TaNb<sub>2</sub>CN<sub>2</sub>(010) surface [Immm, No. 71], slab thickness = 6.6 Å; DFT (PBE); DOS within ~0.2 eV of E<sub>F</sub>: 0.606 states/eV per atom
Pd3In [Pm-3m]; DFT-LDA; DOS within ~0.2 eV of E<sub>F</sub>: 0.783 states/eV per atom; ⟨v<sub>F</sub>⟩: 3.648 10⁵ m/s
AuTlSe2 [I-4m2], (100) surface, 5.5 Å film; DFT-LDA (remark: doubtful: the cells may differ in a second way, such as a distortion that only some of them made, so their differences needn't come from the stated change); DOS within ~0.2 eV of E<sub>F</sub>: 0.739 states/eV per atom
NbMo<sub>5</sub> [Cmmm, No. 65]; DFT-LDA; DOS within ~0.2 eV of E<sub>F</sub>: 0.527 states/eV per atom
SnPbGe<sub>2</sub>(100) surface [Pmn2<sub>1</sub>, No. 31], slab thickness = 6.6 Å; DFT (PBEsol); DOS within ~0.2 eV of E<sub>F</sub>: 0.390 states/eV per atom
NiAs, (11-20) film, about 7 Å thick; DFT (PBE); DOS within ~0.2 eV of E<sub>F</sub>: 0.627 states/eV per atom
hexagonal close-packed elemental ruthenium(10-10) surface, slab thickness = 9.3 Å; DFT (PBEsol); DOS within ~0.2 eV of E<sub>F</sub>: 1.275 states/eV per atom
praseodymium (Pr) [P6<sub>3</sub>/mmc, No. 194]; DFT (PBEsol); DOS within ~0.2 eV of E<sub>F</sub>: 6.065 states/eV per atom; ⟨v<sub>F</sub>⟩: 1.098 10⁵ m/s; DOS spin polarization near E<sub>F</sub>: 69.88 %; maximum site-projected spin moment: 1.752 Bohr magnetons; vs measured: Pr (α-dcph, P63/mmc): ordered moment = 0.36 μB (for Pr)
ThCr2Si2-type BaRh2As2 [I4/mmm], (101) surface, 7.7 Å film; DFT-LDA; DOS within ~0.2 eV of E<sub>F</sub>: 0.327 states/eV per atom
In<sub>2</sub>GaTe<sub>4</sub> [P3m1, No. 156], freestanding sheet, 2 ML; DFT-LDA; DOS within ~0.2 eV of E<sub>F</sub>: 0.468 states/eV per atom
Au<sub>3</sub>Ag<sub>2</sub>(001) surface [Immm, No. 71], slab thickness = 21.5 Å; DFT (PBE); DOS within ~0.2 eV of E<sub>F</sub>: 0.257 states/eV per atom
fcc gold; DFT (PBEsol); DOS within ~0.2 eV of E<sub>F</sub>: 0.283 states/eV per atom; ⟨v<sub>F</sub>⟩: 13.39 10⁵ m/s